Formula	Functional	Remark	log10 of the thermal desorption rate constant k_des in s⁻¹ at 200 °C	log10 of the thermal desorption rate constant k_des in s⁻¹ at 300 °C	log10 of the thermal desorption rate constant k_des in s⁻¹ at 400 °C
Si-terminated TiSi(210) slab (bulk axes b < c < a) with adsorbed cyclic CH(SiCl3)CHCHCHCH	detailed balance with unit sticking on r2SCAN+rVV10//rev-vdW-DF2	the same calculation in rev-vdW-DF2 missed its lab check on binding energies	7.1	8.9	10.1
N2H4 adsorbed on Rh(211)	detailed balance with unit sticking on rev-vdW-DF2	this method missed its lab check on binding energies	-1.3	1.8	4.0
SiCl2F2 on Ni/Si-terminated NiSi(111)	detailed balance with unit sticking on optB88-vdW//rev-vdW-DF2	the same calculation in rev-vdW-DF2 missed its lab check on binding energies	12.0	12.6	13.0
Al(CH3)3 adsorbed on the Al-terminated θ-CuAl2(001) surface	detailed balance with unit sticking on r2SCAN+rVV10//rev-vdW-DF2	the same calculation in rev-vdW-DF2 missed its lab check on binding energies	5.8	7.7	9.1